Computed values

When TiSi$_5$C$_6$ in #156 is calculated with HSE06, the calculated widest DOS gap near the Fermi level E$_F$ is 1.771 eV and the calculated E$_{gap}$ (HOMO-LUMO) is 1.771 eV. We ran r²SCAN on TiSi$_2$O$_6$ in #5 and found that its average distance from Si to its 4 nearest neighbors is 1.620 Å. We ran PBEsol on intermetallic GdLi in #221 and found that its net spin moment is 3.91 μB per atom. We ran PBEsol on the (0001) trigonal Te surface (9.9 Å film) and found that its vacuum work function is 4.43 eV. Measurements on Te (P3121) find a work function of 4.8 eV (photoelectric). When a substitutional niobium impurity at the hafnium site in HfTiN$_2$ (hafnium titanium nitride) in #123 (1 in 8) is calculated with r²SCAN, the cell parameter a is 3.108 Å, the cell parameter along the c axis is 4.385 Å, the ⟨d⟩ from the doped site to its 6 NNs is 2.221 Å and the volume change per atom is -0.446 %. We ran PET-MAD-S 1.6 (machine-learned potential) on the (0 0 1) FeB-type TiSi surface (9.9 Å film) and found that its surface energy per unit area is 2.54 J/m^2. We ran PBEsol on the (11$\bar{2}$0) intermetallic FePtNi surface in #156 (5.3 Å film) and found that its surface energy per unit area is 2.34 J/m^2. When WSSe in Imm2 is calculated with PBE+D3(BJ), the average volume per atom is 18.7 A^3/atom. When Te3Se5 in Pm-3m is calculated with LAK (remark: doubtful: the cell and its end members may not have kept one structure), the ΔE$_{mix}$ vs. Pm$\bar{3}$m Te and Pm$\bar{3}$m Se is -17.42 meV per atom. We ran r²SCAN on MgMn$_6$Sn$_3$Ge$_3$ (magnesium manganese tin germanide) in #187 and found that its calculated density is 7.169 g/cc, its mean NN distance is 2.650 Å, its cell parameter a is 5.247 Å, its cell parameter along the c axis is 9.014 Å, its average distance from Sn to its 6 nearest neighbors is 2.735 Å and its average distance from Ge to its 6 nearest neighbors is 2.668 Å. When a neutral selenium monovacancy (next to 2 Ti and 1 Zr) in ZrTiSe$_4$ (zirconium titanium selenide) in #10 (under +2.4% of biaxial strain in the (100) plane, 24-atom cell) is calculated with LDA, the D(E) averaged from about 0.4 eV below to about 0.4 eV above E$_F$ is 0.378 states/eV per atom. We ran LDA on a substitutional copper impurity at the magnesium site in wurtzite-derived MgGeN$_2$ (1 in 8) and found that its total spin magnetic moment of the cell is 0.999 μ_B and its largest local magnetic moment (spin contribution) is 0.453 μ_B.